| crystal | method | remark | migration barrier of the P interstitial or interstitialcy (along [1-30]) [eV] |
|---|---|---|---|
| intergranular diffusion of P along the Σ5 (310)[001] symmetrical tilt boundary in fcc Cu | RPBE | the same calculation in r2SCAN missed its lab check; may depend on the cell's width | 1.23 |